With DFT-r2SCAN, we obtain for TiP-type HfP a formation energy per atom of -1.4 eV atom⁻¹.
With DFT-r2SCAN, we obtain for CaAuCd (space group Pnma) a formation energy per atom of -0.7 eV atom⁻¹.
With r2SCAN+rVV10, we obtain for CaHg₂ (space group P6/mmm) a formation energy per atom of -0.5 eV atom⁻¹. Experiment gives CaHg2 (phase not stated) a formation enthalpy of -0.584 eV/atom (298 K, Knudsen effusion mass spectrometry).
With HSE06+D3, we obtain for AgCdGaTe3 (space group Cm) a formation energy per atom of -0.3 eV atom⁻¹.
Calculations on Nb₂PdBe₃ (space group P6₃/mmc) with DFT-r2SCAN yield a formation energy per atom of -0.3 eV atom⁻¹.
Calculations on BaW₂O₆ (space group Cmcm) with DFT-HSE06 yield a formation energy per atom of -2.4 eV atom⁻¹.
Calculations on Nb₂Fe₃Al (space group P6₃/mmc) with DFT-r2SCAN yield a formation energy per atom of -0.2 eV atom⁻¹.
With DFT-r2SCAN, we obtain for Ni4GeAs (space group Pnma) a formation energy per atom of -0.2 eV atom⁻¹.